* Tl2K3RbI6 (space group C2, no. 5): DFT-r2SCAN (remark: doubtful) harmonic mean of the directional hole effective masses 0.986 m₀
* Hg4Cd2STe5 (space group P3m1, no. 156), uniaxially strained by +1% along [1-100]: DFT-r2SCAN theoretical band-gap energy 0.0 eV
* VRbSe2 (space group I-4m2, no. 119): WC density of electronic states g(E) within roughly 0.2 eV on either side of the Fermi level 0.430 states/eV per atom, mean Fermi speed 2.708 10⁵ m/s, spin polarization near the Fermi level 99.97 %, maximum local spin moment 2.186 Bohr magnetons
* Rb2SnCd2Te4 (space group C2/m): DFT-PBEsol (remark: without LO-TO splitting) ω_max(Γ) 161 cm^-1
* AgSbS (space group C2/m, no. 12): DFT-HSE06 (remark: doubtful: the gap is so narrow that the bands may be inverted) harmonic mean of the directional hole effective masses 0.537 m₀
* AuAl (space group P-3m1, no. 164), (2+2) SL: DFT-PBEsol density of electronic states g(E) within roughly 0.4 eV on either side of the Fermi level 0.364 states/eV per atom, directionally averaged bare plasma frequency 7.251 eV, ħω_p,ab 7.706 eV, Drude plasma frequency for light polarized along c 6.242 eV, direction-averaged ρλ 10.02 10⁻¹⁶ Ω m², ab-plane ρ × λ 8.487 10⁻¹⁶ Ω m²
* ordered In0.25Al0.75As (space group Pmm2, no. 25): DFT-r2SCAN (remark: without LO-TO splitting) ω_max(Γ) 378 cm^-1
* ordered Hg0.25Zn0.75S (space group R3m, no. 160): DFT-HSE06 theoretical band-gap energy 1.9 eV